Task: estimate the r²SCAN on HSE06 geometries result for the point defect W_Ge in diamond-cubic Ge (#227) (at the measured lattice, charge -1, spin 1/2, about D2d symmetry, nucleus: Ge with 4 Ge at 2.45 Å, 4.01 Å from the atom with the most spin, mean of 4 alike) (remark: the isotropic part lacks core polarization).
Answer: isotropic ⁷³Ge hyperfine constant -19.3 MHz and ⁷³Ge axial hyperfine parameter b (defined by A∥ = a + 2b) -1.07 MHz